LAK on r2SCAN geometries run on amorphous InGaZnO4 (a-InGaZnO4), Ga atom (neighbours O at 1.81, 1.86 and 1.88 Å; nearest metal Zn at 2.68 Å; 1.88 Å from the defect) with the most spin in its sphere at an O vacancy holding one H (charge 0; as H on metal; the missing O was bonded to 1 In, 1 Ga and 1 Zn; nearest metals Ga at 1.9 Å, Zn at 1.9 Å, In at 2.5 Å, Ga at 2.6 Å and In at 2.9 Å) (remark: a learned potential made the glass; it may ionize in a larger cell; this form is never the stable one in HSE06) finished: net s spin on the atom (in its PAW sphere) = 0.109 electrons, net p spin on the atom (in its PAW sphere) = 0.123 electrons, net d spin on the atom (in its PAW sphere) = 0.007 electrons